DFT results

## CdZn3S3Se (Pm), +1% biaxial strain in the (001) plane
DFT-PBEsol results
V/N: 21.6 Å³ per atom

## ordered Sn₀.₅Si₀.₅O₂ (P2, monoclinic), at p = 4.5 GPa
DFT-PBEsol results
V/N: 12.4 Å³ per atom

## WMoSiN (R3m, rhombohedral), at p = 1.5 GPa
SCAN results
V/N: 12.1 Å³ per atom

## ordered NiGe₀.₂₅Si₀.₇₅ (R3, rhombohedral)
RPBE results
V/N: 12.2 Å³ per atom

## Na₆ZnSb₂ (C2/m, monoclinic)
PET-OMAD-S (machine-learned potential) results
V/N: 27.8 Å³ per atom

## ScNbC₂ (R-3m, rhombohedral)
DFT-PBE results
V/N: 11.7 Å³ per atom

## SbGa₂P₂As (Imm2, orthorhombic)
DFT (LDA) results
V/N: 22.1 Å³ per atom

## BiIr₂NbS₈ (Pmn2₁, orthorhombic), under biaxial strain of -2% in the (001) plane
r²SCAN+D3(BJ) results
V/N: 20.1 Å³ per atom